First-principles data

- CsMo₆Te₇ (R3̄), (101̄1) facet: RPBE surface energy 0.08 J/m²